First-principles data

Crystal & Symmetry & System & experiment & Functional & Result \\
\hline
In3GaP4O16 & C2 & - & - & HSEsol & calculated direct gap E$_g$,dir 4.483 eV \\
C3H3BrN2O3 & P21/m & +0.5% biaxial strain in the (001) plane & - & HISS & calculated direct gap E$_g$,dir 4.707 eV \\
C$_7$H$_8$N$_4$S & #4 & -1% equibiaxial strain in (001) & - & rVV10 & calculated direct gap E$_g$,dir 2.550 eV \\
antifluorite Mg$_2$Ge & - & -1% equibiaxial strain in (111) & unstrained Mg2Ge (antifluorite, Fm-3m): smallest direct gap = 1.64 eV (E0 transition at k = 0, tentative assignment, electroreflectance) & hybrid DFT (HSE06) & calculated direct gap E$_g$,dir 1.712 eV; elastic strain energy 1.778 meV per atom; mean biaxial stress (tension positive) -1.972 GPa \\